Calculated properties

Mn2V3W(PO4)6 (space group P1) was studied in r²SCAN+U, where its m$_h$* at 5° from [110] equals 6.8 m0 and its m$_h$* at 5° from [011] equals 8.2 m0.
Tm$_3$Ni$_6$Ga$_2$ (space group No. 229) was studied in r2SCAN, where its ΔE$_f$ equals -0.59 eV atom⁻¹.
Within r²SCAN+rVV10, Rb$_2$Li$_4$BiSb (space group No. 25) is found to have a ΔE$_f$ of -0.64 eV atom⁻¹.
Rb$_2$PuBr$_6$ (space group No. 128) was studied in r²SCAN+rVV10, where its mean atomic volume equals 35.0 Å³ per atom.
Zr$_2$AuIn (space group No. 139) was studied in r2SCAN, where its plasma frequency equals 4.30 eV, its r.m.s. Fermi speed equals 4.55 ×10⁵ m/s, its resistivity–mean free path product (ρλ) equals 13.1 ×10⁻¹⁶ Ω m², its min. plasma freq. equals 3.19 eV, its Drude plasma energy (maximum over directions) equals 4.75 eV and its ρ$_{0λ}$ along the best axis equals 10.6 ×10⁻¹⁶ Ω m².
ScCl$_5$ (space group No. 10) was studied in r²SCAN+rVV10, where its hole effective mass at 7° from the a axis equals 7.3 m0, its effective hole mass along a direction tilted 7° from the normal to the a–b plane equals 19 m0 and its effective mass of holes in the b direction equals 43 m0.
C$_{16}$H$_{18}$Br$_2$N$_2$NiO$_2$S$_4$ (space group No. 2) was studied in r²SCAN+rVV10, where its energy above the convex hull equals 265 meV/atom, its E$_{coh}$ equals 4.57 eV atom⁻¹ and its density ρ equals 1.93 g/cm^3.
Within r2SCAN, LiHgAs (space group No. 70) is found to have a shortest Hg–As bond length of 2.50 angstrom and a shortest Li–As bond length of 2.71 angstrom.